Crystal & Symmetry & Theory & Onset of strong absorption (10 per μm) [eV] & Reflectance at 589 nm [%] & Refractive index at 589 nm & Extinction coefficient at 589 nm & Refractive index at 193 nm & Extinction coefficient at 193 nm \\
\hline
Ba3GeTe4 & P4/mmm, tetragonal & B3LYP & 2.147 & 40.34 & 4.470 & 0.219 & 2.121 & 1.555 \\